Calculated properties

Cr3GaC (space group Pm-3m), j: 0.55, double counting: fixed, bands: pbesol, kelvin: 600; PBEsol+DMFT at 600 K with J = 0.55 eV and a fixed double counting, paramagnetic; DMFT bandgap E<sub>g</sub> in the PM phase 0.0 eV; DMFT mass renormalization 1.64; Sommerfeld coefficient γ per formula unit from DMFT 24.3 mJ/(mol K²); largest screened local moment along one axis from paramagnetic DMFT 0.68 μ_B; max. local √⟨m_z²⟩ (DMFT) 2.05 μ_B
Cu2Al2O5 (space group P2/m); r²SCAN; maximum local magnetic moment 0.62 μ_B; spontaneous magnetization 0.00 T; magnetic energy difference ΔE = E<sub>other</sub> − E<sub>FM</sub> (lowest-energy other order) -47 meV per magnetic atom
NiCo3Te8 (space group P-3m1), (0001) surface, no spin; r²SCAN; surface energy σ 0.15 J m⁻²
Pd<sub>3</sub>CoGe<sub>4</sub> (space group Pm); r²SCAN; formation energy per atom -0.32 eV/atom